| crystal | case | theory | remark | stable charge with the Fermi level at the VBM of Al0.25Ga0.75N [e] | stable charge with the Fermi level at the CBM of Al0.25Ga0.75N [e] |
|---|---|---|---|---|---|
| an N dangling bond (backed by two Ga and one Al) near the interface of Si3N4 on the polar faces of Al0.25Ga0.75N | 1.1 Å into the Al0.25Ga0.75N from interface 2, the N face, (000-1), of Al0.25Ga0.75N against Si3N4 | hybrid DFT (HSE06) | one site in one model; shallow levels aren't counted | 0.00 | -1 |
| interstitial H atom near the interface of Al2O3 with Al0.25Ga0.75N(0001) | 1.4 Å into the amorphous Al2O3 from interface 1, the Ga face, (0001), of Al0.25Ga0.75N against Al2O3, bonded to 1 H at charge +1, bonded to 1 Al + 1 Ga at charge -1 | TASK | one site in one model; shallow levels aren't counted; the defect moves or rebonds away from this site; its depth differs with its charge | 1 | -1 |